{"compound": "Na6LaLuAs4", "space_group": "C2/m", "method": "OFR2", "remark": "doubtful: it includes the strain energy of another functional's geometry", "energy of mixing from Na3LaAs2 and Na3LuAs2 in the P-3m1 structure [meV/atom]": 10.25}